Compound	Space group	Case	Functional	Remark	Result
CeCuGe	P6₃/mmc	neutral vacancy on the Ce sublattice (V_Ce), 24-atom supercell, elemental reference states	hybrid DFT (HSE06)	doubtful: it includes the strain energy of another functional's geometry	defect formation enthalpy ΔHf 5.27 eV
Sr2Ca2In2N	I41/amd	-	MACE-MPA-0 (machine-learned potential)	-	lowest zone-center optical phonon frequency (negative if imaginary) 52.37 cm-1
InGa₅Te₄S₂	Cm	-	PET-OMAD-S+D3(BJ) (machine-learned potential)	-	K0 27 GPa
Hg₆SSe₂Te₃	P1	neutral Se on the Te site (Se_Te) (site 1 of 3), supercell size: 36 atoms	TPSSh	doubtful	calculated max. energy gap near EF 0.275 eV; calculated HOMO-LUMO energy gap ΔEHL 0.275 eV
SrTa₄O₁₁	P6₃22	-	r²SCAN+rVV10	-	formation energy from the elements -3.26 eV atom⁻¹
Ga₂Al₂As₃Sb	Cmm2	neutral vacancy on the As sublattice (V_As) (site 2 of 2), 32-atom supercell, elemental reference states	MACE-MPA-0 (machine-learned potential)	-	defect formation enthalpy ΔHf 2.75 eV
A15-type V₃Ge	-	-	DFT (PBEsol)	-	density of electronic states g(E) within roughly 0.4 eV on either side of the Fermi level 1.277 states/eV per atom
FeCo₃Ni₃	P6₃/m	(101̄0) surface plane, film thickness 11.3 Å	hybrid DFT (HSE06)	-	calculated energy gap 0.00 eV
Ti₂GaC	R3m	B incorporated on the C sublattice (B_C), 1 out of 7	DFT (PBEsol)	-	density of electronic states g(E) within roughly 0.4 eV on either side of the Fermi level 0.464 states/eV per atom
Zr₃Pd₅	P4/mmm	(110) surface plane, film thickness 9.7 Å	DFT (PBEsol)	-	calculated energy gap 0.00 eV
Ti₃MoSi₄	Cmc2₁	neutral vacancy on the Mo sublattice (V_Mo), 32-atom supercell, elemental reference states	DFT (PBEsol)	-	defect formation enthalpy ΔHf 1.79 eV
LaCuO₃	P2₁/c	-	DFT (PBEsol)	without LO-TO splitting	highest Γ-point phonon frequency 635 cm-1